First-principles data

## CuAg4Li in Amm2
r2SCAN results
remark: doubtful: the cell and its end members may not have kept one structure
mixing energy relative to Ag5Cu and Li5Cu in the Amm2 structure: -57.19 meV/atom